First-principles data

non-crystalline InGaZnO4 formed by cooling at 3 kelvin per picosecond, O atom (bonded to 1 In, 1 Ga and 1 Zn; 3.27 Å from the defect) (the lower in coupling of 2 such) at an O vacancy (charge 0; the missing O was bonded to 1 In, 1 Ga and 2 Zn; nearest metals Zn at 1.4 Å, Zn at 1.7 Å, In at 2.3 Å, Ga at 2.7 Å and Ga at 3.1 Å) / LAK on r2SCAN geometries (remark: such values missed their lab check; a learned potential made the glass; includes a lasting rearrangement of the glass) / ¹⁷O C_Q 2.88 MHz